Computed values

RPBE//r²SCAN+rVV10 run on clean a-HfO2, reaction Hf* + Htfac(g) → Hf(tfac)* + H* (on O) (tfac = trifluoroacetylacetonate) at a top Hf atom (originally bonded to 5 O), 1.19 nm² cell (remark: not checked against measurements; one patch of a glass that a learned potential made) finished: reaction energy ΔE for taking up the ligand = -1.54 eV
rev-vdW-DF2//r²SCAN+rVV10 run on α-AlF3(01-12) at its fivefold-coordinated site, reaction Al* + F* + HCl(g) → AlCl* + HF(g) at a top Al atom (originally bonded to 5 F), 1.92 nm² cell (remark: not checked against measurements; a state may be metastable) finished: reaction energy ΔE for taking up the ligand = 0.97 eV